First-principles data

We ran r2SCAN on WPd2Au (#123) and found that its absorption of a small sphere in water (400 to 700 nm) is 12 μm²/μm³ and its absorption of a small sphere in water (700 to 1350 nm) is 4.3 μm²/μm³. We ran r2SCAN + spin-orbit coupling on C11H11ClN2O6S (#2) and found that its valence spin splitting is 0.00 meV, its valence spin splitting coefficient α is 0.00 eV Å, its conduction spin splitting is 0.00 meV and its conduction spin splitting coefficient α is 0.00 eV Å. When BaY2PdO5 (#127) is calculated with r2SCAN, the electrons per atom (filled shells, O 2p) is 5.0 and the band centre from the valence band top (filled shells, O 2p) is -2.58 eV. When Ba2NpPuO6 (#12) is calculated with r2SCAN+U, the energy above hull is 1 meV/atom and the density is 8.31 g/cm³.